DFT results

With r²SCAN shifted to the HSE06 gap, we obtain for MoRh2Ba3O9 (space group P63/mmc, hexagonal) a refractive index in the long-wavelength limit of 2.61, an electronic part of the relative permittivity (ε_el) of 6.83, a n at 589 nm of 2.98, an optical anisotropy Δn in the long-wavelength limit of 0.078, a birefringence at 589 nm of 0.142 and a direct-transition absorption onset at α = 1 × 10⁴ cm⁻¹ of 2.49 eV.
With r²SCAN shifted to the HSE06 gap, we obtain for K2ReO3 (space group P63/mcm) a refractive index in the long-wavelength limit of 2.01, an electronic part of the relative permittivity (ε_el) of 4.02, a n at 589 nm of 2.12, an optical anisotropy Δn in the long-wavelength limit of 0.347, a birefringence at 589 nm of 0.532 and a V_d of 9.3.
With r²SCAN+rVV10 shifted to the HSE06 gap, we obtain for ordered Ba0.5Ca0.5As (space group P-6m2, hexagonal) a refractive index in the long-wavelength limit of 2.74, an electronic part of the relative permittivity (ε_el) of 7.53, a n at 589 nm of 3.39, an optical anisotropy Δn in the long-wavelength limit of 0.590, a birefringence at 589 nm of 1.641 and a direct-transition absorption onset at α = 1 × 10⁴ cm⁻¹ of 1.53 eV.
Calculations on HgHfSe2 (space group R-3m) with r²SCAN+rVV10 shifted to the HSE06 gap yield a refractive index in the long-wavelength limit of 3.34, an electronic part of the relative permittivity (ε_el) of 11.1, a n at 589 nm of 4.14, an optical anisotropy Δn in the long-wavelength limit of 0.073, a birefringence at 589 nm of 1.359 and a direct-transition absorption onset at α = 1 × 10⁴ cm⁻¹ of 0.81 eV.
With r²SCAN shifted to the HSE06 gap + spin-orbit coupling, we obtain for Cs6U5O28As4 (space group P-1, triclinic) a refractive index in the long-wavelength limit of 1.76, an electronic part of the relative permittivity (ε_el) of 3.09, a n at 589 nm of 1.79, an optical anisotropy Δn in the long-wavelength limit of 0.078, a birefringence at 589 nm of 0.065 and a V_d of 32.
Calculations on PaSrRb2Te4 (space group P2/m, monoclinic) with r²SCAN+rVV10 shifted to the HSE06 gap yield a refractive index in the long-wavelength limit of 2.24, an electronic part of the relative permittivity (ε_el) of 5.00, a n at 589 nm of 2.39, an optical anisotropy Δn in the long-wavelength limit of 0.122, a birefringence at 589 nm of 0.197 and a direct-transition absorption onset at α = 1 × 10⁴ cm⁻¹ of 3.17 eV.
With r²SCAN+U shifted to the HSE06 gap, we obtain for Sn2MoO6 (space group P42/mnm) a refractive index in the long-wavelength limit of 2.15, an electronic part of the relative permittivity (ε_el) of 4.63, a n at 589 nm of 2.23, an optical anisotropy Δn in the long-wavelength limit of 0.115, a birefringence at 589 nm of 0.104 and a direct-transition absorption onset at α = 1 × 10⁴ cm⁻¹ of 2.01 eV.
With r²SCAN+rVV10 shifted to the HSE06 gap, we obtain for NpCl2F (space group Cm, monoclinic) a refractive index in the long-wavelength limit of 1.81, an electronic part of the relative permittivity (ε_el) of 3.29, a n at 589 nm of 1.84, an optical anisotropy Δn in the long-wavelength limit of 0.051, a birefringence at 589 nm of 0.056 and a V_d of 33.
Calculations on BaNa6I8 (space group Fm-3m, cubic) with r²SCAN shifted to the HSE06 gap + spin-orbit coupling yield a refractive index in the long-wavelength limit of 1.87, an electronic part of the relative permittivity (ε_el) of 3.50, a n at 589 nm of 1.93, a V_d of 23, a direct-transition absorption onset at α = 1 × 10⁴ cm⁻¹ of 4.36 eV and a computed offset of the absorption onset above the band gap of 0.04 eV.
With r²SCAN shifted to the HSE06 gap, we obtain for BeNa2SiS4 (space group I-4, tetragonal) a refractive index in the long-wavelength limit of 2.07, an electronic part of the relative permittivity (ε_el) of 4.27, a n at 589 nm of 2.13, an optical anisotropy Δn in the long-wavelength limit of 0.042, a birefringence at 589 nm of 0.044 and a V_d of 25.
With r²SCAN+rVV10 shifted to the HSE06 gap, we obtain for Cs2Pr2PaS6 (space group C2/m) a refractive index in the long-wavelength limit of 2.11, an electronic part of the relative permittivity (ε_el) of 4.46, a n at 589 nm of 2.28, an optical anisotropy Δn in the long-wavelength limit of 0.173, a birefringence at 589 nm of 0.509 and a direct-transition absorption onset at α = 1 × 10⁴ cm⁻¹ of 1.89 eV.
With r²SCAN+U+rVV10 shifted to the HSE06 gap, we obtain for NaFeCl5 (space group C2/c) a refractive index in the long-wavelength limit of 2.61, an electronic part of the relative permittivity (ε_el) of 6.79, a n at 589 nm of 1.85, an optical anisotropy Δn in the long-wavelength limit of 0.768, a birefringence at 589 nm of 0.687 and a direct-transition absorption onset at α = 1 × 10⁴ cm⁻¹ of 1.16 eV.
With r²SCAN shifted to the HSE06 gap, we obtain for K3Sb2N2O6F7 (space group C2/m, monoclinic) a refractive index in the long-wavelength limit of 1.62, an electronic part of the relative permittivity (ε_el) of 2.62, a n at 589 nm of 1.64, an optical anisotropy Δn in the long-wavelength limit of 0.165, a birefringence at 589 nm of 0.183 and a V_d of 37.
With r²SCAN+U shifted to the HSE06 gap, we obtain for vanadium(IV) carbonate (V(CO3)2) (space group C2/c, monoclinic) a refractive index in the long-wavelength limit of 1.89, an electronic part of the relative permittivity (ε_el) of 3.58, a n at 589 nm of 1.99, an optical anisotropy Δn in the long-wavelength limit of 0.378, a birefringence at 589 nm of 0.456 and a direct-transition absorption onset at α = 1 × 10⁴ cm⁻¹ of 2.74 eV.
Calculations on TiY2Tl2S6 (space group C2/m, monoclinic) with r²SCAN+rVV10 shifted to the HSE06 gap yield a refractive index in the long-wavelength limit of 2.73, an electronic part of the relative permittivity (ε_el) of 7.43, a n at 589 nm of 3.24, an optical anisotropy Δn in the long-wavelength limit of 0.178, a birefringence at 589 nm of 0.467 and a direct-transition absorption onset at α = 1 × 10⁴ cm⁻¹ of 1.71 eV.
Calculations on C13H18N2O7 (space group P1, triclinic) with r²SCAN+rVV10 shifted to the HSE06 gap yield a refractive index in the long-wavelength limit of 1.63, an electronic part of the relative permittivity (ε_el) of 2.67, a n at 589 nm of 1.66, an optical anisotropy Δn in the long-wavelength limit of 0.246, a birefringence at 589 nm of 0.274 and a V_d of 37.
Calculations on La2HfO5 (space group Pnma) with r²SCAN shifted to the HSE06 gap yield a refractive index in the long-wavelength limit of 1.94, an electronic part of the relative permittivity (ε_el) of 3.78, a n at 589 nm of 1.98, an optical anisotropy Δn in the long-wavelength limit of 0.009, a birefringence at 589 nm of 0.009 and a V_d of 42.
With r²SCAN shifted to the HSE06 gap, we obtain for RbPHS3 (space group C2/m, monoclinic) a refractive index in the long-wavelength limit of 2.07, an electronic part of the relative permittivity (ε_el) of 4.29, a n at 589 nm of 2.15, an optical anisotropy Δn in the long-wavelength limit of 0.175, a birefringence at 589 nm of 0.210 and a V_d of 19.
Calculations on Na3Ce2(CO3)4F (space group P63/mmc) with r²SCAN+U shifted to the HSE06 gap yield a refractive index in the long-wavelength limit of 1.63, an electronic part of the relative permittivity (ε_el) of 2.67, a n at 589 nm of 1.65, an optical anisotropy Δn in the long-wavelength limit of 0.143, a birefringence at 589 nm of 0.149 and a V_d of 75. In experiments on it, the refractive index is 1.728 (single crystal, at 589 nm, in the basal plane).
With r²SCAN shifted to the HSE06 gap, we obtain for SnCuHo3S7 (space group P63, hexagonal) a refractive index in the long-wavelength limit of 2.60, an electronic part of the relative permittivity (ε_el) of 6.78, a n at 589 nm of 2.78, an optical anisotropy Δn in the long-wavelength limit of 0.012, a birefringence at 589 nm of 0.026 and a direct-transition absorption onset at α = 1 × 10⁴ cm⁻¹ of 2.75 eV.
With r²SCAN+U shifted to the HSE06 gap, we obtain for Cr4OF11 (space group P2, monoclinic) a refractive index in the long-wavelength limit of 1.75, an electronic part of the relative permittivity (ε_el) of 3.08, a n at 589 nm of 1.83, an optical anisotropy Δn in the long-wavelength limit of 0.306, a birefringence at 589 nm of 0.434 and a direct-transition absorption onset at α = 1 × 10⁴ cm⁻¹ of 3.05 eV.
Calculations on Cr4InNaS8 (space group F-43m, cubic) with r²SCAN shifted to the HSE06 gap yield a refractive index in the long-wavelength limit of 2.73, an electronic part of the relative permittivity (ε_el) of 7.45, a n at 589 nm of 3.28, a direct-transition absorption onset at α = 1 × 10⁴ cm⁻¹ of 2.10 eV, a computed offset of the absorption onset above the band gap of 0.36 eV and a direct-transition absorption onset at α = 10 × 10⁴ cm⁻¹ of 2.38 eV.
With r²SCAN shifted to the HSE06 gap + spin-orbit coupling, we obtain for KIBr (space group I4/mmm, tetragonal) a refractive index in the long-wavelength limit of 2.06, an electronic part of the relative permittivity (ε_el) of 4.23, a n at 589 nm of 2.30, an optical anisotropy Δn in the long-wavelength limit of 1.020, a birefringence at 589 nm of 1.498 and a direct-transition absorption onset at α = 1 × 10⁴ cm⁻¹ of 2.78 eV.
With r²SCAN shifted to the HSE06 gap, we obtain for SnNa3RbO4 (space group I41/a, tetragonal) a refractive index in the long-wavelength limit of 1.66, an electronic part of the relative permittivity (ε_el) of 2.74, a n at 589 nm of 1.69, an optical anisotropy Δn in the long-wavelength limit of 0.001, a birefringence at 589 nm of 0.001 and a V_d of 24.